| Crystal | Symmetry | System | expt. | Functional | Remark | Heat of formation [eV atom⁻¹] |
|---|---|---|---|---|---|---|
| ilmenite NbLiO₃ | - | - | NbLiO3 (hexagonal, R3c): formation enthalpy = -1365.2 kJ/mol, or -2.8299 eV/atom (298 K) | r²SCAN | - | -2.83 |
| SnCl₅ | - | nanosheet | - | PET-OMAD-S (machine-learned potential) | - | -0.39 |
| PbGeI4 | C2/m | - | - | WC | - | -0.49 |
| TaBiCa₂O₆ | P2₁/c | - | - | LAK | doubtful: it includes the strain energy of another functional's geometry | -2.72 |